Relaxed structures from a DFT study of these cases:
- a 2-atom Sn cluster on Si(100)-(2×1), with one H on each dimer atom
- a single Sn adatom on Si(100)-(2×1), with one H on each dimer atom
- a 3-atom Sn cluster on Si(100)-(2×1), with one H on each dimer atom
- a 4-atom Sn cluster on Si(100)-(2×1), with one H on each dimer atom
- a 5-atom Sn cluster on Si(100)-(2×1), with one H on each dimer atom
- a 6-atom Sn cluster on Si(100)-(2×1), with one H on each dimer atom

They can include metastable forms and reference structures, such as a clean host or a free molecule. Learned potentials proposed many of the starting structures, and made any amorphous part.

A slab (H24Si56Sn, net moment 2 μB), relaxed in r2SCAN+rVV10 with the first 32 atoms held:
81
Lattice="10.8715 0 0 0 10.8715 0 0 0 28.8" pbc="T T F"
H 0.804 0.807 2.006
H 6.238 0.805 2
H 1.911 1.913 2.006
H 7.349 1.916 2
H 3.522 3.525 2.006
H 8.956 3.523 2
H 4.629 4.631 2.006
H 10.066 4.633 2
H 0.802 6.241 2
H 6.24 6.243 2.006
H 7.347 7.349 2.006
H 1.913 7.351 2
H 3.52 8.959 2
H 8.958 8.961 2.006
H 4.631 10.069 2
H 10.064 10.067 2.006
Si -0.001 0.001 2.928
Si 5.434 0.001 2.928
Si 2.716 2.719 2.928
Si 8.152 2.719 2.928
Si -0.001 5.437 2.928
Si 5.434 5.437 2.928
Si 2.716 8.155 2.928
Si 8.152 8.155 2.928
Si 4.076 1.36 4.287
Si 9.511 1.36 4.287
Si 1.358 4.078 4.287
Si 6.793 4.078 4.287
Si 4.076 6.796 4.287
Si 9.511 6.796 4.287
Si 1.358 9.514 4.287
Si 6.793 9.514 4.287
Si 8.132 0.022 5.645
Si 5.455 2.699 5.645
Si 10.848 2.742 5.644
Si 8.175 5.415 5.644
Si 2.695 5.457 5.638
Si 0.018 8.133 5.638
Si 5.415 8.176 5.646
Si 2.738 10.853 5.646
Si 1.357 1.366 6.927
Si 4.065 4.075 6.922
Si 6.799 6.795 6.927
Si 9.508 9.503 6.922
Si 6.805 1.372 7.08
Si 9.516 4.082 7.078
Si 1.348 6.787 7.063
Si 4.075 9.513 7.081
Si 5.428 5.434 8.229
Si 10.868 10.867 8.229
Si 2.701 2.73 8.258
Si 8.164 8.14 8.258
Si 5.444 0.011 8.465
Si 8.165 2.732 8.493
Si 10.869 5.436 8.481
Si 2.702 8.14 8.461
Si 9.584 1.272 9.727
Si 4.015 1.437 9.714
Si 6.706 4.151 9.727
Si 4.129 6.712 9.708
Si 6.87 9.453 9.714
Si 1.274 9.568 9.707
Si 1.402 4.021 9.79
Si 9.455 6.84 9.79
Si 2.265 0.443 10.924
Si 0.548 2.116 10.919
Si 7.55 5.986 10.918
Si 5.876 7.703 10.924
Si 4.93 3.22 10.951
Si 3.236 4.927 10.964
Si 10.361 8.674 10.964
Si 8.654 10.368 10.951
Sn 10.129 4.696 11.986
H 2.631 0.07 12.322
H 5.318 2.841 12.342
H 5.505 8.069 12.323
H 8.275 10.756 12.342
H 0.237 2.43 12.368
H 2.901 5.322 12.364
H 7.864 5.675 12.367
H 10.756 8.339 12.364

A slab (H24Si56Sn), relaxed in r2SCAN+rVV10 with the first 32 atoms held:
81
Lattice="10.8715 0 0 0 10.8715 0 0 0 28.8" pbc="T T F"
H 0.804 0.807 2.006
H 6.238 0.805 2
H 1.911 1.913 2.006
H 7.349 1.916 2
H 3.522 3.525 2.006
H 8.956 3.523 2
H 4.629 4.631 2.006
H 10.066 4.633 2
H 0.802 6.241 2
H 6.24 6.243 2.006
H 7.347 7.349 2.006
H 1.913 7.351 2
H 3.52 8.959 2
H 8.958 8.961 2.006
H 4.631 10.069 2
H 10.064 10.067 2.006
Si -0.001 0.001 2.928
Si 5.434 0.001 2.928
Si 2.716 2.719 2.928
Si 8.152 2.719 2.928
Si -0.001 5.437 2.928
Si 5.434 5.437 2.928
Si 2.716 8.155 2.928
Si 8.152 8.155 2.928
Si 4.076 1.36 4.287
Si 9.511 1.36 4.287
Si 1.358 4.078 4.287
Si 6.793 4.078 4.287
Si 4.076 6.796 4.287
Si 9.511 6.796 4.287
Si 1.358 9.514 4.287
Si 6.793 9.514 4.287
Si 8.134 0.023 5.634
Si 5.457 2.7 5.634
Si 10.836 2.743 5.648
Si 8.176 5.403 5.648
Si 2.696 5.462 5.647
Si 0.023 8.134 5.646
Si 5.417 8.176 5.64
Si 2.738 10.855 5.64
Si 1.351 1.369 6.918
Si 4.078 4.075 6.922
Si 6.802 6.79 6.918
Si 9.508 9.516 6.922
Si 6.802 1.369 7.051
Si 9.502 4.069 7.114
Si 1.362 6.8 7.088
Si 4.108 9.546 7.065
Si 0.002 0.004 8.244
Si 2.716 2.72 8.23
Si 5.437 5.44 8.244
Si 8.154 8.154 8.229
Si 2.749 8.188 8.438
Si 5.475 0.042 8.479
Si 8.119 2.686 8.515
Si 10.867 5.434 8.488
Si 4.048 1.478 9.713
Si 1.455 4.026 9.718
Si 4.184 6.794 9.707
Si 9.459 6.894 9.718
Si 6.911 9.486 9.713
Si 1.356 9.622 9.707
Si 9.693 1.331 9.829
Si 6.764 4.26 9.829
Si 2.316 0.514 10.947
Si 4.832 3.323 10.929
Si 3.185 5.059 10.916
Si 5.948 7.753 10.947
Si 10.492 8.624 10.916
Si 8.755 10.27 10.929
Si 0.643 2.228 10.999
Si 7.662 6.081 10.999
Sn 7.441 2.005 11.29
H 2.719 0.086 12.32
H 2.794 5.414 12.313
H 5.52 8.156 12.32
H 10.847 8.233 12.313
H 0.261 2.592 12.393
H 5.122 2.995 12.367
H 8.025 5.698 12.393
H 8.427 10.56 12.366

A slab (H24Si56Sn), relaxed in PBEsol with the first 32 atoms held:
81
Lattice="10.8715 0 0 0 10.8715 0 0 0 28.8" pbc="T T F"
H 0.804 0.807 2.006
H 6.238 0.805 2
H 1.911 1.913 2.006
H 7.349 1.916 2
H 3.522 3.525 2.006
H 8.956 3.523 2
H 4.629 4.631 2.006
H 10.066 4.633 2
H 0.802 6.241 2
H 6.24 6.243 2.006
H 7.347 7.349 2.006
H 1.913 7.351 2
H 3.52 8.959 2
H 8.958 8.961 2.006
H 4.631 10.069 2
H 10.064 10.067 2.006
Si -0.001 0.001 2.928
Si 5.434 0.001 2.928
Si 2.716 2.719 2.928
Si 8.152 2.719 2.928
Si -0.001 5.437 2.928
Si 5.434 5.437 2.928
Si 2.716 8.155 2.928
Si 8.152 8.155 2.928
Si 4.076 1.36 4.287
Si 9.511 1.36 4.287
Si 1.358 4.078 4.287
Si 6.793 4.078 4.287
Si 4.076 6.796 4.287
Si 9.511 6.796 4.287
Si 1.358 9.514 4.287
Si 6.793 9.514 4.287
Si 8.134 0.022 5.628
Si 5.455 2.701 5.628
Si 10.835 2.745 5.644
Si 8.178 5.402 5.644
Si 2.695 5.463 5.644
Si 0.025 8.133 5.644
Si 5.416 8.177 5.637
Si 2.739 10.854 5.637
Si 1.352 1.369 6.91
Si 4.077 4.075 6.916
Si 6.802 6.79 6.91
Si 9.508 9.515 6.916
Si 6.803 1.369 7.035
Si 9.504 4.071 7.107
Si 1.366 6.805 7.084
Si 4.114 9.553 7.061
Si 0.001 0.005 8.236
Si 2.716 2.718 8.222
Si 5.438 5.44 8.235
Si 8.151 8.154 8.222
Si 2.754 8.193 8.43
Si 5.482 0.049 8.473
Si 8.118 2.684 8.493
Si -0.001 5.438 8.477
Si 4.052 1.477 9.703
Si 1.46 4.03 9.704
Si 4.191 6.799 9.696
Si 9.463 6.898 9.704
Si 6.911 9.49 9.702
Si 1.361 9.629 9.696
Si 9.694 1.34 9.809
Si 6.773 4.261 9.809
Si 2.31 0.527 10.931
Si 4.834 3.332 10.9
Si 3.192 5.059 10.897
Si 5.96 7.748 10.931
Si 10.493 8.631 10.897
Si 8.764 10.272 10.9
Si 0.644 2.236 10.98
Si 7.67 6.082 10.98
Sn 7.402 1.968 11.218
H 2.709 0.1 12.318
H 5.151 2.987 12.344
H 2.806 5.403 12.311
H 5.534 8.147 12.318
H 10.836 8.245 12.311
H 8.42 10.589 12.344
H 0.249 2.598 12.385
H 8.032 5.687 12.385

A slab (H24Si56Sn), relaxed in rev-vdW-DF2 with the first 32 atoms held:
81
Lattice="10.8715 0 0 0 10.8715 0 0 0 28.8" pbc="T T F"
H 0.804 0.807 2.006
H 6.238 0.805 2
H 1.911 1.913 2.006
H 7.349 1.916 2
H 3.522 3.525 2.006
H 8.956 3.523 2
H 4.629 4.631 2.006
H 10.066 4.633 2
H 0.802 6.241 2
H 6.24 6.243 2.006
H 7.347 7.349 2.006
H 1.913 7.351 2
H 3.52 8.959 2
H 8.958 8.961 2.006
H 4.631 10.069 2
H 10.064 10.067 2.006
Si -0.001 0.001 2.928
Si 5.434 0.001 2.928
Si 2.716 2.719 2.928
Si 8.152 2.719 2.928
Si -0.001 5.437 2.928
Si 5.434 5.437 2.928
Si 2.716 8.155 2.928
Si 8.152 8.155 2.928
Si 4.076 1.36 4.287
Si 9.511 1.36 4.287
Si 1.358 4.078 4.287
Si 6.793 4.078 4.287
Si 4.076 6.796 4.287
Si 9.511 6.796 4.287
Si 1.358 9.514 4.287
Si 6.793 9.514 4.287
Si 8.134 0.022 5.644
Si 5.456 2.701 5.644
Si 2.737 10.856 5.65
Si 10.836 2.742 5.658
Si 8.176 5.403 5.658
Si 2.696 5.461 5.657
Si 0.023 8.134 5.657
Si 5.418 8.175 5.65
Si 1.352 1.369 6.938
Si 4.078 4.075 6.943
Si 6.802 6.79 6.938
Si 9.508 9.516 6.943
Si 6.804 1.371 7.066
Si 9.499 4.066 7.13
Si 1.362 6.8 7.104
Si 4.113 9.551 7.081
Si 0.004 0.002 8.274
Si 2.716 2.721 8.26
Si 5.435 5.442 8.274
Si 8.154 8.154 8.26
Si 5.479 0.046 8.505
Si 8.118 2.684 8.545
Si 10.865 5.432 8.51
Si 2.752 8.19 8.457
Si 4.183 6.802 9.742
Si 1.364 9.621 9.742
Si 4.052 1.478 9.75
Si 1.451 4.026 9.754
Si 9.459 6.889 9.754
Si 6.912 9.489 9.75
Si 9.693 1.331 9.866
Si 6.763 4.26 9.865
Si 2.323 0.511 10.996
Si 0.643 2.227 11.046
Si 4.823 3.332 10.971
Si 3.173 5.073 10.96
Si 7.66 6.081 11.046
Si 5.944 7.761 10.995
Si 10.506 8.611 10.96
Si 8.765 10.261 10.97
Sn 7.434 1.999 11.354
H 2.736 0.075 12.375
H 0.252 2.598 12.447
H 5.118 2.996 12.416
H 2.774 5.435 12.364
H 8.031 5.689 12.447
H 5.508 8.173 12.375
H 10.868 8.212 12.364
H 8.429 10.556 12.416

A slab (H24Si56Sn2), relaxed in r2SCAN+rVV10 with the first 32 atoms held:
82
Lattice="10.8715 0 0 0 10.8715 0 0 0 28.8" pbc="T T F"
H 0.804 0.807 2.006
H 6.238 0.805 2
H 1.911 1.913 2.006
H 7.349 1.916 2
H 3.522 3.525 2.006
H 8.956 3.523 2
H 4.629 4.631 2.006
H 10.066 4.633 2
H 0.802 6.241 2
H 6.24 6.243 2.006
H 7.347 7.349 2.006
H 1.913 7.351 2
H 3.52 8.959 2
H 8.958 8.961 2.006
H 4.631 10.069 2
H 10.064 10.067 2.006
Si -0.001 0.001 2.928
Si 5.434 0.001 2.928
Si 2.716 2.719 2.928
Si 8.152 2.719 2.928
Si -0.001 5.437 2.928
Si 5.434 5.437 2.928
Si 2.716 8.155 2.928
Si 8.152 8.155 2.928
Si 4.076 1.36 4.287
Si 9.511 1.36 4.287
Si 1.358 4.078 4.287
Si 6.793 4.078 4.287
Si 4.076 6.796 4.287
Si 9.511 6.796 4.287
Si 1.358 9.514 4.287
Si 6.793 9.514 4.287
Si 5.459 2.696 5.643
Si 10.842 2.751 5.64
Si 8.175 5.418 5.646
Si 2.695 5.457 5.625
Si 0.015 8.134 5.645
Si 5.418 8.179 5.645
Si 2.739 10.851 5.642
Si 8.135 0.007 5.664
Si 1.345 1.362 6.905
Si 4.056 4.072 6.903
Si 6.786 6.786 6.93
Si 9.497 9.469 6.968
Si 6.809 1.377 7.087
Si 9.52 4.096 7.086
Si 1.371 6.799 7.052
Si 4.083 9.518 7.077
Si 10.853 0.018 8.225
Si 2.704 2.715 8.226
Si 5.392 5.444 8.213
Si 8.126 8.095 8.322
Si 5.446 0.011 8.468
Si 8.161 2.752 8.495
Si 0.035 5.451 8.467
Si 2.709 8.159 8.459
Si 9.59 1.312 9.733
Si 4.003 1.432 9.699
Si 1.434 4.003 9.734
Si 6.673 4.175 9.69
Si 4.126 6.733 9.718
Si 6.862 9.461 9.744
Si 1.299 9.621 9.681
Si 9.529 6.851 9.812
Si 2.237 0.499 10.921
Si 0.532 2.195 10.949
Si 4.917 3.216 10.911
Si 3.226 4.929 10.944
Si 10.398 8.746 10.935
Si 8.656 10.402 10.946
Si 5.87 7.718 10.956
Si 7.391 5.865 11.165
Sn 9.851 5.494 12.192
H 2.617 0.099 12.308
H 5.32 2.835 12.299
H 2.857 5.296 12.344
H 5.446 8.101 12.336
H 10.812 8.457 12.339
H 8.289 10.769 12.345
H 0.193 2.523 12.365
H 6.373 5.428 12.472
Sn 7.686 4.744 13.698

A slab (H24Si56Sn2, net moment 2 μB), relaxed in r2SCAN+rVV10 with the first 32 atoms held:
82
Lattice="10.8715 0 0 0 10.8715 0 0 0 28.8" pbc="T T F"
H 0.804 0.807 2.006
H 6.238 0.805 2
H 1.911 1.913 2.006
H 7.349 1.916 2
H 3.522 3.525 2.006
H 8.956 3.523 2
H 4.629 4.631 2.006
H 10.066 4.633 2
H 0.802 6.241 2
H 6.24 6.243 2.006
H 7.347 7.349 2.006
H 1.913 7.351 2
H 3.52 8.959 2
H 8.958 8.961 2.006
H 4.631 10.069 2
H 10.064 10.067 2.006
Si -0.001 0.001 2.928
Si 5.434 0.001 2.928
Si 2.716 2.719 2.928
Si 8.152 2.719 2.928
Si -0.001 5.437 2.928
Si 5.434 5.437 2.928
Si 2.716 8.155 2.928
Si 8.152 8.155 2.928
Si 4.076 1.36 4.287
Si 9.511 1.36 4.287
Si 1.358 4.078 4.287
Si 6.793 4.078 4.287
Si 4.076 6.796 4.287
Si 9.511 6.796 4.287
Si 1.358 9.514 4.287
Si 6.793 9.514 4.287
Si 8.131 0.023 5.642
Si 5.456 2.698 5.642
Si 10.848 2.74 5.641
Si 8.173 5.415 5.642
Si 2.696 5.458 5.645
Si 0.02 8.134 5.645
Si 5.413 8.175 5.645
Si 2.737 10.852 5.645
Si 1.35 1.357 6.924
Si 4.083 4.082 6.924
Si 6.79 6.788 6.924
Si 9.515 9.521 6.924
Si 6.8 1.366 7.074
Si 9.505 4.072 7.074
Si 1.356 6.794 7.081
Si 4.077 9.516 7.081
Si 2.716 2.719 8.228
Si 8.152 8.155 8.228
Si 10.853 0.018 8.255
Si 5.451 5.42 8.255
Si 5.443 0.009 8.473
Si 8.152 2.719 8.482
Si 10.862 5.429 8.473
Si 2.717 8.155 8.477
Si 4.003 1.436 9.716
Si 1.43 4.002 9.716
Si 4.151 6.721 9.714
Si 9.435 6.868 9.716
Si 6.87 9.441 9.716
Si 1.283 9.589 9.714
Si 9.561 1.31 9.786
Si 6.743 4.128 9.785
Si 2.232 0.489 10.939
Si 0.541 2.201 10.947
Si 4.893 3.237 10.947
Si 3.202 4.948 10.939
Si 7.634 5.978 10.947
Si 5.923 7.67 10.939
Si 10.382 8.64 10.939
Si 8.67 10.331 10.947
H 2.61 0.116 12.335
H 2.824 5.321 12.335
H 5.55 8.049 12.335
H 10.755 8.262 12.335
H 0.21 2.589 12.359
Sn 8.157 2.718 12.379
H 5.225 2.85 12.359
H 8.021 5.647 12.359
H 8.283 10.663 12.36
Sn 8.154 2.691 15.148

A slab (H24Si56Sn2), relaxed in r2SCAN+rVV10 with the first 32 atoms held:
82
Lattice="10.8715 0 0 0 10.8715 0 0 0 28.8" pbc="T T F"
H 0.804 0.807 2.006
H 6.238 0.805 2
H 1.911 1.913 2.006
H 7.349 1.916 2
H 3.522 3.525 2.006
H 8.956 3.523 2
H 4.629 4.631 2.006
H 10.066 4.633 2
H 0.802 6.241 2
H 6.24 6.243 2.006
H 7.347 7.349 2.006
H 1.913 7.351 2
H 3.52 8.959 2
H 8.958 8.961 2.006
H 4.631 10.069 2
H 10.064 10.067 2.006
Si -0.001 0.001 2.928
Si 5.434 0.001 2.928
Si 2.716 2.719 2.928
Si 8.152 2.719 2.928
Si -0.001 5.437 2.928
Si 5.434 5.437 2.928
Si 2.716 8.155 2.928
Si 8.152 8.155 2.928
Si 4.076 1.36 4.287
Si 9.511 1.36 4.287
Si 1.358 4.078 4.287
Si 6.793 4.078 4.287
Si 4.076 6.796 4.287
Si 9.511 6.796 4.287
Si 1.358 9.514 4.287
Si 6.793 9.514 4.287
Si 8.132 0.022 5.645
Si 5.456 2.696 5.645
Si 10.848 2.743 5.644
Si 8.175 5.415 5.642
Si 2.694 5.459 5.644
Si 0.021 8.13 5.639
Si 5.412 8.177 5.645
Si 2.738 10.853 5.644
Si 1.356 1.361 6.923
Si 4.071 4.077 6.923
Si 6.798 6.796 6.919
Si 9.51 9.503 6.917
Si 6.798 1.364 7.082
Si 9.515 4.085 7.081
Si 1.352 6.795 7.079
Si 4.072 9.514 7.081
Si 2.712 2.719 8.248
Si 5.439 5.434 8.23
Si 8.16 8.145 8.242
Si 10.868 10.865 8.228
Si 5.438 0 8.472
Si 8.16 2.727 8.48
Si 10.868 5.443 8.49
Si 2.706 8.156 8.479
Si 9.592 1.281 9.706
Si 4.012 1.436 9.716
Si 6.727 4.16 9.727
Si 4.147 6.722 9.707
Si 6.868 9.439 9.714
Si 1.274 9.589 9.732
Si 1.411 4 9.752
Si 9.441 6.869 9.757
Si 2.237 0.497 10.941
Si 4.947 3.216 10.939
Si 3.252 4.918 10.931
Si 5.923 7.66 10.932
Si 8.648 10.379 10.936
Si 0.489 2.143 11.001
Si 7.625 5.962 10.952
Si 10.353 8.677 10.963
H 2.629 0.118 12.334
H 5.314 2.844 12.338
H 2.92 5.309 12.34
H 5.538 8.04 12.324
H 8.261 10.768 12.326
H 7.952 5.598 12.364
H 10.732 8.318 12.362
Sn 0.143 4.485 12.545
H 9.512 3.246 13.175
Sn 10.857 1.938 13.657

A slab (H24Si56Sn2), relaxed in PBEsol with the first 32 atoms held:
82
Lattice="10.8715 0 0 0 10.8715 0 0 0 28.8" pbc="T T F"
H 0.804 0.807 2.006
H 6.238 0.805 2
H 1.911 1.913 2.006
H 7.349 1.916 2
H 3.522 3.525 2.006
H 8.956 3.523 2
H 4.629 4.631 2.006
H 10.066 4.633 2
H 0.802 6.241 2
H 6.24 6.243 2.006
H 7.347 7.349 2.006
H 1.913 7.351 2
H 3.52 8.959 2
H 8.958 8.961 2.006
H 4.631 10.069 2
H 10.064 10.067 2.006
Si -0.001 0.001 2.928
Si 5.434 0.001 2.928
Si 2.716 2.719 2.928
Si 8.152 2.719 2.928
Si -0.001 5.437 2.928
Si 5.434 5.437 2.928
Si 2.716 8.155 2.928
Si 8.152 8.155 2.928
Si 4.076 1.36 4.287
Si 9.511 1.36 4.287
Si 1.358 4.078 4.287
Si 6.793 4.078 4.287
Si 4.076 6.796 4.287
Si 9.511 6.796 4.287
Si 1.358 9.514 4.287
Si 6.793 9.514 4.287
Si 5.46 2.694 5.64
Si 10.843 2.75 5.636
Si 8.176 5.416 5.64
Si 2.695 5.458 5.621
Si 0.017 8.133 5.642
Si 5.414 8.182 5.64
Si 2.74 10.851 5.641
Si 8.135 0.006 5.66
Si 1.346 1.361 6.903
Si 4.051 4.068 6.895
Si 6.782 6.786 6.915
Si 1.378 6.803 7.046
Si 9.497 9.468 6.961
Si 6.808 1.373 7.08
Si 9.522 4.094 7.075
Si 4.083 9.52 7.075
Si 10.853 0.015 8.222
Si 2.7 2.718 8.227
Si 5.387 5.444 8.196
Si 8.118 8.098 8.303
Si 0.037 5.453 8.445
Si 5.442 0.014 8.464
Si 8.162 2.747 8.475
Si 2.715 8.161 8.457
Si 9.587 1.312 9.718
Si 4.003 1.438 9.7
Si 1.427 4.016 9.727
Si 6.679 4.171 9.656
Si 4.138 6.734 9.708
Si 6.863 9.463 9.731
Si 1.301 9.62 9.679
Si 9.525 6.852 9.774
Si 2.224 0.514 10.912
Si 0.52 2.207 10.93
Si 4.926 3.232 10.894
Si 3.234 4.932 10.924
Si 5.904 7.695 10.935
Si 10.388 8.738 10.914
Si 8.661 10.397 10.925
Si 7.447 5.859 11.097
Sn 9.925 5.451 12.1
H 2.596 0.12 12.316
H 5.346 2.869 12.298
H 2.863 5.299 12.337
H 5.497 8.055 12.341
H 10.783 8.423 12.334
H 8.294 10.761 12.338
H 0.163 2.547 12.355
H 6.421 5.425 12.432
Sn 7.748 4.634 13.577

A slab (H24Si56Sn2), relaxed in rev-vdW-DF2 with the first 32 atoms held:
82
Lattice="10.8715 0 0 0 10.8715 0 0 0 28.8" pbc="T T F"
H 0.804 0.807 2.006
H 6.238 0.805 2
H 1.911 1.913 2.006
H 7.349 1.916 2
H 3.522 3.525 2.006
H 8.956 3.523 2
H 4.629 4.631 2.006
H 10.066 4.633 2
H 0.802 6.241 2
H 6.24 6.243 2.006
H 7.347 7.349 2.006
H 1.913 7.351 2
H 3.52 8.959 2
H 8.958 8.961 2.006
H 4.631 10.069 2
H 10.064 10.067 2.006
Si -0.001 0.001 2.928
Si 5.434 0.001 2.928
Si 2.716 2.719 2.928
Si 8.152 2.719 2.928
Si -0.001 5.437 2.928
Si 5.434 5.437 2.928
Si 2.716 8.155 2.928
Si 8.152 8.155 2.928
Si 4.076 1.36 4.287
Si 9.511 1.36 4.287
Si 1.358 4.078 4.287
Si 6.793 4.078 4.287
Si 4.076 6.796 4.287
Si 9.511 6.796 4.287
Si 1.358 9.514 4.287
Si 6.793 9.514 4.287
Si 10.843 2.75 5.649
Si 2.697 5.456 5.635
Si 8.136 0.006 5.673
Si 5.459 2.697 5.654
Si 8.174 5.418 5.656
Si 0.015 8.134 5.655
Si 5.418 8.178 5.654
Si 2.738 10.852 5.652
Si 1.345 1.362 6.925
Si 4.056 4.072 6.925
Si 6.784 6.786 6.949
Si 9.496 9.468 6.988
Si 6.81 1.377 7.104
Si 9.521 4.097 7.102
Si 1.373 6.798 7.069
Si 4.083 9.517 7.093
Si 5.392 5.445 8.244
Si 10.852 0.017 8.255
Si 2.702 2.715 8.256
Si 8.124 8.094 8.35
Si 5.447 0.011 8.491
Si 8.162 2.753 8.519
Si 0.035 5.452 8.491
Si 2.71 8.158 8.485
Si 4.005 1.431 9.734
Si 6.679 4.176 9.727
Si 1.3 9.618 9.717
Si 9.588 1.313 9.769
Si 1.431 4.006 9.772
Si 4.126 6.735 9.757
Si 9.526 6.847 9.846
Si 6.86 9.463 9.78
Si 2.241 0.494 10.966
Si 0.53 2.195 10.994
Si 4.922 3.212 10.956
Si 3.225 4.93 10.99
Si 5.87 7.721 11.006
Si 10.398 8.742 10.98
Si 8.653 10.405 10.992
Si 7.402 5.863 11.214
Sn 9.884 5.466 12.247
H 2.627 0.088 12.361
H 0.183 2.529 12.418
H 5.33 2.821 12.351
H 2.849 5.303 12.399
H 5.438 8.113 12.393
H 10.819 8.448 12.392
H 8.279 10.779 12.399
H 6.373 5.418 12.522
Sn 7.686 4.714 13.771

A slab (H24Si56Sn2, net moment 2 μB), relaxed in PBEsol with the first 32 atoms held:
82
Lattice="10.8715 0 0 0 10.8715 0 0 0 28.8" pbc="T T F"
H 0.804 0.807 2.006
H 6.238 0.805 2
H 1.911 1.913 2.006
H 7.349 1.916 2
H 3.522 3.525 2.006
H 8.956 3.523 2
H 4.629 4.631 2.006
H 10.066 4.633 2
H 0.802 6.241 2
H 6.24 6.243 2.006
H 7.347 7.349 2.006
H 1.913 7.351 2
H 3.52 8.959 2
H 8.958 8.961 2.006
H 4.631 10.069 2
H 10.064 10.067 2.006
Si -0.001 0.001 2.928
Si 5.434 0.001 2.928
Si 2.716 2.719 2.928
Si 8.152 2.719 2.928
Si -0.001 5.437 2.928
Si 5.434 5.437 2.928
Si 2.716 8.155 2.928
Si 8.152 8.155 2.928
Si 4.076 1.36 4.287
Si 9.511 1.36 4.287
Si 1.358 4.078 4.287
Si 6.793 4.078 4.287
Si 4.076 6.796 4.287
Si 9.511 6.796 4.287
Si 1.358 9.514 4.287
Si 6.793 9.514 4.287
Si 8.13 0.022 5.638
Si 5.456 2.697 5.638
Si 10.849 2.741 5.638
Si 8.174 5.415 5.638
Si 2.695 5.459 5.642
Si 0.021 8.133 5.642
Si 5.412 8.177 5.642
Si 2.739 10.85 5.642
Si 1.351 1.357 6.917
Si 4.082 4.082 6.917
Si 6.79 6.789 6.917
Si 9.515 9.52 6.917
Si 6.798 1.364 7.065
Si 9.507 4.074 7.065
Si 1.357 6.795 7.076
Si 4.076 9.514 7.076
Si 10.854 0.018 8.245
Si 2.717 2.719 8.222
Si 5.451 5.42 8.246
Si 8.152 8.154 8.222
Si 5.441 0.008 8.463
Si 8.152 2.719 8.463
Si 10.864 5.43 8.463
Si 2.717 8.155 8.471
Si 4.002 1.433 9.704
Si 1.431 4.005 9.704
Si 4.152 6.719 9.704
Si 9.438 6.869 9.704
Si 6.866 9.44 9.703
Si 1.282 9.59 9.703
Si 9.558 1.315 9.764
Si 6.747 4.124 9.765
Si 2.223 0.497 10.922
Si 0.536 2.203 10.923
Si 4.897 3.236 10.924
Si 3.21 4.941 10.922
Si 7.636 5.974 10.924
Si 5.931 7.661 10.922
Si 10.375 8.648 10.921
Si 8.669 10.335 10.922
Sn 8.155 2.716 12.246
H 2.596 0.129 12.333
H 0.182 2.586 12.347
H 5.251 2.854 12.348
H 2.837 5.309 12.333
H 8.018 5.62 12.348
H 5.562 8.035 12.332
H 10.743 8.275 12.332
H 8.286 10.688 12.345
Sn 8.138 2.721 15.026

A slab (H24Si56Sn2, net moment 2 μB), relaxed in rev-vdW-DF2 with the first 32 atoms held:
82
Lattice="10.8715 0 0 0 10.8715 0 0 0 28.8" pbc="T T F"
H 0.804 0.807 2.006
H 6.238 0.805 2
H 1.911 1.913 2.006
H 7.349 1.916 2
H 3.522 3.525 2.006
H 8.956 3.523 2
H 4.629 4.631 2.006
H 10.066 4.633 2
H 0.802 6.241 2
H 6.24 6.243 2.006
H 7.347 7.349 2.006
H 1.913 7.351 2
H 3.52 8.959 2
H 8.958 8.961 2.006
H 4.631 10.069 2
H 10.064 10.067 2.006
Si -0.001 0.001 2.928
Si 5.434 0.001 2.928
Si 2.716 2.719 2.928
Si 8.152 2.719 2.928
Si -0.001 5.437 2.928
Si 5.434 5.437 2.928
Si 2.716 8.155 2.928
Si 8.152 8.155 2.928
Si 4.076 1.36 4.287
Si 9.511 1.36 4.287
Si 1.358 4.078 4.287
Si 6.793 4.078 4.287
Si 4.076 6.796 4.287
Si 9.511 6.796 4.287
Si 1.358 9.514 4.287
Si 6.793 9.514 4.287
Si 8.132 0.022 5.652
Si 5.456 2.699 5.652
Si 10.849 2.74 5.652
Si 8.173 5.415 5.652
Si 2.696 5.457 5.654
Si 0.019 8.134 5.654
Si 5.414 8.175 5.655
Si 2.737 10.852 5.655
Si 1.352 1.357 6.944
Si 4.082 4.081 6.943
Si 6.79 6.79 6.944
Si 9.515 9.52 6.944
Si 6.801 1.368 7.092
Si 9.504 4.07 7.092
Si 1.355 6.793 7.097
Si 4.078 9.516 7.098
Si 10.855 0.017 8.281
Si 2.717 2.719 8.259
Si 5.45 5.421 8.281
Si 8.153 8.154 8.259
Si 5.443 0.01 8.498
Si 8.152 2.719 8.514
Si 10.861 5.428 8.498
Si 2.717 8.155 8.5
Si 4.148 6.723 9.75
Si 1.285 9.586 9.75
Si 9.565 1.306 9.816
Si 4.006 1.434 9.753
Si 1.428 4.004 9.753
Si 6.74 4.132 9.815
Si 9.437 6.865 9.754
Si 6.867 9.444 9.753
Si 2.236 0.485 10.986
Si 0.538 2.201 10.991
Si 4.897 3.237 10.992
Si 3.198 4.952 10.986
Si 7.635 5.975 10.992
Si 5.919 7.673 10.985
Si 10.386 8.636 10.986
Si 8.67 10.334 10.991
H 2.62 0.105 12.389
H 0.195 2.594 12.411
H 5.241 2.844 12.411
H 2.814 5.333 12.389
H 8.026 5.631 12.412
H 5.538 8.058 12.388
H 10.767 8.252 12.389
H 8.277 10.677 12.411
Sn 8.16 2.717 12.473
Sn 8.172 2.679 15.275
